Calculated properties

LDA run on B1 cadmium monosulfide finished: energy relative to the zinc blende structure = 28.72 meV/atom